Computed values

Cs₂Te₅ (space group Cmcm) was studied in hybrid DFT (HSE06), where its heat of formation equals -0.63 eV atom⁻¹. β-calcium tetraborate was studied in DD-r²SCANH, where its theoretical energy gap equals 10.70 eV.